Relaxed structures from a DFT study of the etch step (*N)SiF3 + H2S(g) → *NH + SiF3(SH)(g) (H2S breaking the last Si-N back bond; once the site has reacted with 2 HF; the site also has a dative bond) on β-Si3N4(0001) with 6.0 NH2 and 6.0 NH per nm²

They can include metastable forms, forms that only their symmetry keeps from distorting, and reference structures, such as a clean host or a free molecule. Many lattices were held, and may come from another functional. Learned potentials proposed many of the starting structures, and made any amorphous part.

A slab (46 H, 68 N and 44 Si atoms), relaxed in r2SCAN+rVV10 with the first 60 atoms held:
158
Lattice="13.1581 0 0 -6.5791 11.3953 0 0 0 25" pbc="T T F"
H 10.91 0.98 6
H 6.86 1.36 6
H 1.97 1.46 6
H 4.33 4.77 6
H 0.28 5.16 6
H 8.55 5.26 6
H -2.25 8.57 6
H 6.86 8.96 6
H 1.97 9.06 6
H 4.55 1.87 6.36
H -0.66 2.73 6.36
H 9.27 3 6.36
H -2.03 5.66 6.36
H 5.92 6.52 6.36
H 2.69 6.8 6.36
H 4.55 9.46 6.36
H -0.66 10.32 6.36
H -3.89 10.6 6.36
N 8.77 0 7.2
Si 10.49 0.21 7.2
Si 7.73 1.38 7.2
Si 1.52 2.21 7.2
N -0.2 2.39 7.2
N 4.61 2.43 7.2
N 8.75 2.78 7.2
N 2.19 3.8 7.2
Si 3.91 4.01 7.2
Si 1.15 5.18 7.2
Si 8.1 6.01 7.2
N -1.97 6.22 7.2
N 6.38 6.19 7.2
N 2.17 6.58 7.2
N 8.768 7.6 7.2
Si -2.67 7.81 7.2
Si 7.73 8.98 7.2
Si 1.52 9.8 7.2
N -0.2 9.99 7.2
N 4.61 10.02 7.2
N -4.41 10.38 7.2
N 4.39 0 8.65
N 10.98 1.02 8.65
N 1.97 1.37 8.65
N 6.78 1.41 8.65
Si 5.06 1.59 8.65
Si -1.15 2.42 8.65
Si 9.25 3.59 8.65
N -2.19 3.8 8.65
N 4.41 4.82 8.65
N 0.2 5.2 8.65
N 8.55 5.17 8.65
Si -1.52 5.39 8.65
Si 5.43 6.22 8.65
Si 2.67 7.38 8.65
N 4.39 7.6 8.65
N -2.17 8.62 8.65
N 1.97 8.97 8.65
N 6.78 9 8.65
Si 5.06 9.19 8.65
Si -1.15 10.02 8.65
Si -3.91 11.18 8.65
N 8.77 0.005 10.126
Si 10.49 0.203 10.103
Si 7.74 1.397 10.101
Si 1.503 2.215 10.091
N -0.223 2.391 10.103
N 4.631 2.419 10.096
N 8.761 2.8 10.099
Si 3.922 4.002 10.115
Si 1.159 5.186 10.112
Si 8.087 6.003 10.103
N -1.952 6.212 10.099
N 6.362 6.189 10.095
N 2.181 6.59 10.098
N 8.774 7.59 10.132
Si -2.663 7.795 10.102
Si 7.737 8.978 10.102
Si 1.509 9.812 10.097
N -0.214 9.983 10.094
N 4.619 10.014 10.095
N -4.391 10.367 10.091
N 2.199 3.802 10.155
N 2.031 1.341 11.451
Si 5.078 1.567 11.54
Si 2.675 7.416 11.545
N 1.96 8.983 11.549
Si -3.887 11.169 11.544
N 10.976 1.004 11.556
N 6.796 1.419 11.555
Si -1.167 2.403 11.574
Si 9.252 3.605 11.563
N 4.424 4.8 11.58
N 0.227 5.217 11.579
N 8.538 5.18 11.56
Si -1.498 5.387 11.564
Si 5.422 6.215 11.557
N 4.392 7.606 11.645
N -2.167 8.597 11.556
N 6.802 9.031 11.561
Si 5.081 9.197 11.559
Si -1.148 9.989 11.556
N -2.184 3.802 11.663
N -2.17 11.372 11.652
H 2.44 1.98 12.127
N 4.506 2.424 12.903
N 8.75 2.73 12.941
N -2.029 6.253 12.939
N 6.438 6.26 12.927
N 2.175 6.559 12.935
N -0.152 9.99 12.944
N 4.562 10.062 12.939
Si 10.464 0.236 13.028
Si 7.721 1.367 13.017
H 0.575 1.727 12.988
N -0.246 2.315 13
Si 8.128 6.034 13.012
Si -2.677 7.834 13.024
Si 7.729 8.994 13.03
Si 1.542 9.802 13.016
N -4.418 10.374 12.965
Si 3.972 4.037 13.079
Si 1.146 5.201 13.054
N -4.381 7.625 13.183
N 2.178 11.393 13.175
N 2.277 3.954 13.367
H 9.508 2.662 13.624
H -0.225 3.104 13.636
H -2.479 5.62 13.604
H 2.912 6.579 13.634
H 6.115 6.966 13.591
H 4.172 9.425 13.634
H -0.511 10.652 13.631
H 4.394 1.82 13.709
H 1.93 3.07 13.706
H -3.685 10.348 13.673
N 6.714 1.331 14.43
N 0.112 5.109 14.428
N 8.682 5.196 14.418
N -2.229 8.726 14.435
N 6.716 8.896 14.43
N 2.1 8.978 14.435
N 10.829 1.123 14.46
H 8.39 4.234 14.532
N 4.613 4.726 14.508
H 5.518 5.17 14.518
H -0.647 5.769 14.511
H 11.774 1.454 14.589
H 6.197 2.176 14.643
H 1.721 8.055 14.6
H -1.243 8.894 14.584
H 6.079 9.669 14.574
H 3.993 5.044 15.235
H 10.406 0.772 15.308
H 7.214 1.022 15.255
H 0.579 4.942 15.309
H 8.6 5.715 15.283
H -2.679 8.406 15.283
H 7.227 8.691 15.28
H 2.055 9.543 15.274
